DFT results

C10H9BrClNO2 (P21), at a pressure of 2 GPa by rVV10 (remark: doubtful) → hole mass (harmonic mean over directions) 3.081 m_e
C12H8Br2AuN4 (P-1) by N12 (remark: doubtful: it includes the strain energy of another functional's geometry) → energy of formation 0.04 eV per atom
MgIrRuMnC (Pmmm) by r2SCAN meta-GGA (remark: not the ground state) → bulk modulus 193 GPa
P2S2Se (R-3m) by r²SCAN+D3(BJ) → density 3.612 g/cm³, mean distance to the nearest neighbour 2.439 Å, lattice constant a 3.491 Å, lattice constant c 26.79 Å, mean distance from the P site to its 3 nearest neighbours 2.389 Å
Sc3GaAl4N8 (Cm) by DFT (PBEsol) → calculated smallest direct gap 3.203 eV
Al6Ge5 (R-3c) by MACE-MPA-0 (machine-learned potential) → energy of formation 0.07 eV per atom
UFeSe3 (Cmcm) by r2SCAN meta-GGA (remark: doubtful: it relaxed to a cell whose proportions differ from the given one's by over 8%) → volume 22.2 Å³ per atom
LiSmPd2P2 (P-3m1) by r²SCAN+SOC → net moment 0.91 μB per atom
MgCdZnPbS4 (I-4) by HSE06 hybrid DFT → density 4.409 g/cm³, mean distance to the nearest neighbour 2.459 Å, lattice constant a 5.990 Å, lattice constant c 11.29 Å, mean distance from the Pb site to its 4 nearest neighbours 2.830 Å
Ca2Ni4AgP3 (P-4m2) by PET-OMat-S (machine-learned potential) → bulk modulus 112 GPa
Hg3Zn4Te7 (Cm) by Stillinger-Weber (force field) (remark: without LO-TO splitting) → top optical phonon 268 cm⁻¹
Mg2SnSe4 (Fd-3m) by mTASK → mean electron mass 0.09 electron masses
MoFe3Te4 (P-43m) by MACE-MPA-0 (machine-learned potential) → energy of formation 0.09 eV per atom
CaAu2SiSe4 (I222) by MS0 → hole mass (harmonic mean over directions) 0.677 m_e
UNi4Al (F-43m) by HISS → calculated band gap 0.00 eV
Zn3CdHgSeTe4 (Pm), -3% uniaxial strain along [010] by HSE06 hybrid DFT → calculated band gap 0.68 eV